Relaxed structures from a DFT study of the aqueous cleavage of the Si-Si bond of SiH2(SiH3)-SiH3 (a cluster model of silicon) by HF; 1 further explicit water

They can include metastable forms and fragments. Learned potentials proposed many of the starting structures.

The reactants' complex (1 F, 11 H, 1 O and 3 Si atoms, singlet), relaxed in B3LYP-D4 in a continuum of water:
16
pbc="F F F"
Si 1.039 -0.005 2.031
Si 1.513 -0.284 -0.251
Si 0.69 1.517 -1.513
F -2.038 -2.692 -1.064
O -2.621 -0.54 0.023
H 1.586 -1.128 2.837
H 1.628 1.267 2.526
H -0.434 0.05 2.243
H 0.907 -1.553 -0.736
H 2.988 -0.377 -0.436
H 1.292 2.791 -1.04
H -0.787 1.614 -1.365
H 1.007 1.351 -2.956
H -2.245 -1.831 -0.631
H -2.38 0.224 -0.528
H -2.145 -0.404 0.859

The products' complex (1 F, 11 H, 1 O and 3 Si atoms, singlet), relaxed in B3LYP-D4 in a continuum of water:
16
pbc="F F F"
Si -1.512 0.829 -0.104
Si 0.326 -0.054 -1.262
Si 1.887 0.324 2.498
F 1.635 0.832 -0.751
O -1.705 -1.506 -2.056
H -2.085 -0.182 0.82
H -2.567 1.257 -1.06
H -1.103 2.015 0.697
H 0.706 -1.437 -0.902
H 0.334 0.178 -2.723
H 1.95 0.076 3.961
H 1.833 1.784 2.252
H 0.667 -0.322 1.956
H 3.088 -0.257 1.852
H -1.363 -2.38 -2.304
H -2.093 -1.158 -2.875

An intermediate (1 F, 11 H, 1 O and 3 Si atoms, singlet), relaxed in B3LYP-D4 in a continuum of water:
16
pbc="F F F"
Si -0.367 2.142 0.129
Si 0.077 -0.061 0.809
Si -2.253 -0.747 0.373
F 1.834 0.24 1.051
O 2.739 -1.44 -1.105
H -1.536 2.68 0.883
H -0.76 2.143 -1.311
H 0.739 3.133 0.274
H -0.048 -0.463 2.243
H 0.474 -1.09 -0.24
H -2.471 -2.217 0.61
H -3.304 -0.093 1.227
H -2.756 -0.543 -1.029
H 2.531 -1.876 -1.959
H 3.238 -0.619 -1.3
H 1.865 -1.188 -0.656
